interfacial F in the Ir(111)/Si3N4(0001) coincidence interface (beta polymorph of Si3N4), one solute atom per 1.60 nm², matched at 25:3 surface cells, rotated by 30°, Si3N4 strained by 3.2% and 3.2%
functional: RPBE
remark: the same calculation in r2SCAN missed its lab check; an idealized interface, with no sites tried inside the Si3N4; the fracture surfaces are metastable; includes a transfer of charge that parted faces wouldn't have
Rice-Wang change in the work of separation per solute atom (negative if embrittling) (solute on the Si3N4 fracture surface): -2.01 eV

SnF4 (001), reaction Sn(THF)2* + 4 F* → Sn vacancy + SnF4(THF)2(g) at a top Sn atom (originally bonded to 6 F), 1.65 nm² cell
functional: HSE06-D3(BJ)//r2SCAN+rVV10
remark: not checked against measurements; a state may be metastable
desorption energy of the etch product: 3.52 eV

binding of SO4²⁻ to [Ag(SO4)(H2O)3]⁻ in water to give [Ag(SO4)2(H2O)]³⁻ and 2 H2O, ligand, in any protonation state: sulfate
functional: PBE0-D3(BJ)/SMD//B3LYP-D4 with 12 explicit outer waters
remark: the same calculation in ωB97M-V/SMD missed its lab check; the method's mean absolute error on like measurements is 3.3 log units
log10 of the binding constant at 25 °C: -0.9

W (Im-3m), free-standing 1.12 nm thick (110) film, 5 atomic layers, with 7 O atoms/nm² adsorbed in an ordered layer on the top face, 300 K, current along [1-1-1]
functional: DFT (r2SCAN)
remark: not checked against measurements
ballistic conductance per width: 11.7 G₀/nm
ballistic conductance per cross-sectional area: 0.809 ×10¹⁵ S/m²
ratio to the bulk's ballistic conductance per area: 0.970
ratio to the bulk's conductivity (at the same constant relaxation time): 0.632
ratio to the clean film's ballistic conductance (along the same crystal direction): 0.713

zero-bias junction of FE Hf0.5Zr0.5O2(001) (Pca2_1) with C-terminated TiC(111) on both sides, 8 cation planes thick, ordered alloy, rock-salt TiC strained to fit the film, single domain, polarization counted from cubic fluorite
functional: r2SCAN+rVV10
remark: this method missed its lab check; an electrode reconstructed; an interface reacted; includes any change in the interface's bonding
change in the electron barrier on polarization switching (pointing away from the electrode minus toward it): -0.48 eV
effective screening length: -0.035 Å

amorphous In-Ga-Zn oxide (In:Ga:Zn = 2:3:1), Ga atom (bonded to 4 O; 2.61 Å from the defect) at interstitial H (charge +1; as a hydroxyl; nearest metals Zn at 2.3 Å, Ga at 2.6 Å, In at 2.6 Å, In at 2.7 Å and Ga at 2.9 Å)
functional: DFT (r2SCAN)
remark: such values missed their lab check; a learned potential made the glass
quadrupole coupling C_Q of ⁷¹Ga: 15.1 MHz
field-gradient asymmetry η: 0.70

carbon (C) (#227), Ge_C-C_i, charge -1, spin 1/2, about Cs symmetry, nucleus: C with 4 C at 1.44 to 1.58 Å, 2.22 Å from the atom with the most spin, mean of 2 alike
functional: hybrid DFT (HSE06)
principal ¹³C hyperfine value (smallest in size): 62.1 MHz
principal ¹³C hyperfine value (middle in size): 63.3 MHz
principal ¹³C hyperfine value (largest in size): 78.7 MHz
core-polarization part of the isotropic ¹³C hyperfine coupling: -3.77 MHz

pre-reactive complex for gas-phase ligand exchange between WOF4 and Al(CH3)2Cl to form WOClF3 and Al(CH3)2F, singlet
functional: ωB97X-V
O-Al distance (additional bond between the two reactants): 1.89 Å
O-Al Mayer bond order (additional bond between the two reactants): 0.58
total Hirshfeld charge on the first reactant's atoms: -0.08 e